DFT results

When Zr5As2Te4 (space group No. 166) is calculated with r2SCAN meta-GGA, the G-modulus is 27 GPa and the Young's modulus of elasticity is 68 GPa.
We ran r2SCAN meta-GGA on Y6BiSe3 (space group No. 11) and found that its G-modulus is 33 GPa and its Young's modulus of elasticity is 84 GPa.
When ZnBe3Te4 (space group I-42m) is calculated with r2SCAN+rVV10, the G-modulus is 37 GPa and the Young's modulus of elasticity is 92 GPa.
When Au2SnSe3 (space group No. 9) is calculated with r2SCAN+rVV10, the G-modulus is 13 GPa and the Young's modulus of elasticity is 32 GPa.
We ran r2SCAN+rVV10 on ordered Mg0.5Zn0.5Se (space group No. 115) and found that its G-modulus is 22 GPa and its Young's modulus of elasticity is 58 GPa.
We ran r2SCAN meta-GGA on NbWB (space group No. 63) and found that its G-modulus is 182 GPa and its Young's modulus of elasticity is 453 GPa.
When ordered Ba0.5Sr0.5CoO3 (space group No. 187) is calculated with r2SCAN meta-GGA, the G-modulus is 23 GPa and the Young's modulus of elasticity is 65 GPa.
We ran r2SCAN meta-GGA on ordered W0.5Mo0.5 (space group No. 227) and found that its G-modulus is 145 GPa and its Young's modulus of elasticity is 375 GPa.
When ScMoO4 (space group C2/m) is calculated with r2SCAN meta-GGA, the G-modulus is 90 GPa and the Young's modulus of elasticity is 235 GPa.
We ran r2SCAN meta-GGA on Tb2Zn2Ga3 (space group No. 63) and found that its G-modulus is 52 GPa and its Young's modulus of elasticity is 128 GPa.
We ran r2SCAN meta-GGA on Ni3IrSi4 (space group No. 6) and found that its G-modulus is 96 GPa and its Young's modulus of elasticity is 247 GPa.
We ran r2SCAN meta-GGA on Ba5Cr5O14 (space group No. 164) and found that its G-modulus is 52 GPa and its Young's modulus of elasticity is 133 GPa.